DFT results

formula	system	theory	remark	result
oxygen vacancy near the interface between Al2O3 and As-terminated In0.5Ga0.5As(001)	1.8 Å into the amorphous Al2O3 from interface 1, the upper As-terminated (001) face of In0.5Ga0.5As against Al2O3, at a site bonded to 4 Al	DFT-r2SCAN	one site in one model; the same calculation in HSE06 missed its lab check	U_eff (q = -1) -0.20 eV
layer of atomic O on the Si-terminated C49-TiSi2(021) surface	axes a < c < b, 4.9 O atoms/nm²	rev-vdW-DF2	this method missed its lab check on pure metals; the real surface would probably be partly covered by its own adatoms	E_ads per O atom vs. gas-phase H2O − H2, negative when exothermic -1.33 eV